Task: estimate the rev-vdW-DF2//r2SCAN+rVV10 result for Ru(EtCp)2 adsorbed on hydroxylated hexagonal La2O3(0001), with 10.0 OH per nm² (coverage 0.83 per nm², intact) (remark: not checked against measurements; one of several forms of this termination; the surface is metastable, as it has a lower form).
Answer: adsorption energy, negative when adsorption is favourable -0.80 eV

Q: What does HSE06 on r2SCAN geometries give for an O atom (bonded to 1 In and 2 Ga at 1.88 to 2.07 Å) in a-In-Ga-O (cation ratio In:Ga = 1:5) (defect-free, quenched sample 5) (remark: such values missed their lab check; a learned potential made the glass)?
A: The NQCC C_Q for ¹⁷O is 5.52 MHz.

Task: estimate the DFT (PBEsol) result for a single Ni adatom on 4H-SiC(0001), with one H on each top Si atom (remark: the same calculation in r2SCAN+rVV10 missed its lab check on metal adatoms).
Answer: Eb of the adatom relative to the free atom (negative = bound) -3.981 eV

Task: estimate the binary-encounter-Bethe (BEB) theory on G0W0 levels//ωB97X-D3(BJ) result for gaseous SiMe2F(NHSiMe3) (name: fluorodimethyl(trimethylsilylamino)silane) (remark: not checked against measurements).
Answer: E(σ_max) for electron-impact ionization 74 eV

Task: estimate the optB88-vdW//rev-vdW-DF2 result for Al(CH3CH(CH2)CH3)2(CH3O) adsorbed on Al-terminated D023-ZrAl3(110) (remark: the same calculation in rev-vdW-DF2 missed its lab check; some starts fell apart, so it may be short-lived).
Answer: surface binding energy of the adsorbate, Eb (negative if bound) -2.26 eV and formation energy referenced to solid Al and gas-phase CH4, H2O and H2 2.99 eV

Q: What does harmonic transition-state theory on rev-vdW-DF2 give for the reaction Ti(N(CH3)2)2Cl2* + H* → Ti(N(CH3)2)2Cl* + HCl* on Al-terminated Al3Ti(110) precovered with 17.1 H per nm² (1.4 nm² cell) (remark: this method missed its lab check on clean surfaces' barriers; the layer rearranges into a higher form than its reference, and a lower one may exist; the search may have missed a lower arrangement of the layer; only an estimate, as no saddle converged; may be too fast, as any rise to the separated fragments isn't counted)?
A: The lg(kf/s⁻¹) at 200 °C, site-normalised, unit coverages is -10.4, the lg(kf/s⁻¹) at 300 °C, site-normalised, unit coverages is -6.2 and the lg(kf/s⁻¹) at 400 °C, site-normalised, unit coverages is -3.3.

Q: What does r2SCAN meta-GGA give for cubic SiC (3C, F-43m) with 6.25% of the silicon atoms replaced by beryllium (3.0×10²¹ cm⁻³) (periodic array of neutral dopants, at the undoped r2SCAN lattice, site symmetry -43m) (remark: not checked against measurements; another form is close in energy, and other methods may prefer it)?
A: The SOC-induced change in E_VBM − EF (undoped host, rigid-band approximation, same hole concentration) is 0.005 eV.

Task: estimate the optB88-vdW//rev-vdW-DF2 result for AlCl2I adsorbed on the Al/Cu-terminated (101) surface of θ-CuAl2 (remark: the same calculation in rev-vdW-DF2 missed its lab check).
Answer: surface binding energy of the adsorbate, Eb (negative if bound) -1.73 eV and formation energy referenced to solid Al and gas-phase HCl, HI and H2 -4.89 eV

Task: estimate the harmonic transition-state theory on r2SCAN+rVV10//rev-vdW-DF2 result for the reaction SiHCl3* → SiCl3* + H* on Si-terminated TaSi2(10-12) precovered with 3.9 N(CH3)2 per nm² (1.53 nm² cell) (remark: the same calculation in rev-vdW-DF2 missed its lab check on clean surfaces' barriers; the barrier may be too low, as DFT didn't follow the whole path; may be too fast, as any rise to the separated fragments isn't counted).
Answer: log10 of the forward rate coefficient in s⁻¹ at 200 °C -0.5, log10 of the forward rate coefficient in s⁻¹ at 300 °C 1.8, log10 of the forward rate coefficient in s⁻¹ at 400 °C 3.4 and log₁₀ of the reaction probability per gas-surface collision at 300 °C, without blocking by the layer -11.4

Q: What does r2SCAN meta-GGA give for polar orthorhombic (Pca21) HfO2 with Gd on 6.25% of the cation sites and compensating vacancies on 1.56% of the O sites (clamped to the polar phase's (111) plane at 0% biaxial strain, in its own lowest orientation, one quasi-random Hf30Gd2O63 cell) (remark: not checked against measurements)?
A: The relative energy (polar Pca2_1 film = 0) is 0.0 meV per formula unit.

Task: estimate the rev-vdW-DF2 on r2SCAN+rVV10 geometries result for the reaction Ge-Ge + H2O → Ge-OH + H-Ge of one molecule with one Ge-Ge bond in GeSe in non-crystalline form (mean over 3 typical bonds) (remark: barely checked against measurements; a learned potential made the glass; probably about 0.2 eV too low, to judge by coupled cluster on molecules; many such bonds gave no path; at some sites the attacked bond doesn't fully break; at some sites it includes the molecule's move from another atom, where it may react more easily).
Answer: energy barrier relative to the most stable pre-reaction complex at the bond 2.11 eV

Q: What does r2SCAN ΔSCF give for P on Si's site next to a vacancy of Zr in ZrSiO4 (I41/amd) (charge -1, atom: P with 4 O at 1.50 to 1.57 Å, part of the defect) (remark: such values missed their lab check, which had only other elements)?
A: The P 2p core-level shift with respect to P_Si in the +1 charge state is -1.10 eV, the P 2p BE shift due to initial-state effects, relative to the P-on-Si defect at q = +1 is -1.10 eV and the final-state screening term in ΔEB(P 2p) relative to P_Si(q = +1) is 0.00 eV.

Q: What does rev-vdW-DF2 give for the reaction Ru(C2H5)Cp(CO)2* → Ru(C2H5)(CO)2* + (Cp)* on Ru(10-15) precovered with 8.9 O per nm² (1.69 nm² cell) (remark: this method missed its lab check on clean surfaces' barriers; the layer has a lower arrangement that the search missed; the layer rearranges into a higher form than its reference, and a lower one may exist; the search may have missed a lower arrangement of the layer; DFT didn't follow the whole path)?
A: The apparent activation barrier, referenced to the gas-phase reactant is -0.15 eV.

Task: estimate the RPBE//rev-vdW-DF2 result for CH2CHCH adsorbed on Al-terminated NiAl(100) (remark: the same calculation in rev-vdW-DF2 missed its lab check).
Answer: ΔEf [CH4(g)/H2(g) reference] 2.80 eV

Task: estimate the HSE06 hybrid DFT result for Cu_Al in gallium aluminum phosphide GaAl3P4 (P-43m) (an ordered alloy).
Answer: minimum Cu–P interatomic distance in charge state +1 2.34 Å, magnitude of the Cu displacement from its lattice site for defect charge +1 0.01 Å, minimum Cu–P interatomic distance in charge state 0 2.30 Å, magnitude of the Cu displacement from its lattice site for defect charge 0 0.08 Å, minimum Cu–P interatomic distance in charge state -1 2.32 Å and magnitude of the Cu displacement from its lattice site for defect charge -1 0.01 Å

Q: What does r2SCAN meta-GGA give for the (Li_Ga + Mn_Ga) complex in gallium nitride GaN (charge -2, Cs symmetry, local vibrational mode: the 8th highest of 8, in a phonon gap) (remark: its lab check passed, but had no case like this)?
A: The harmonic frequency ω is 399 cm^-1, the harmonic frequency with ⁶Li replacing ⁷Li at the defect's Li site is 405 cm^-1 and the harmonic LVM frequency for ¹⁵N instead of ¹⁴N at one nitrogen located 2.13 Å from the defect lithium is 394 cm^-1.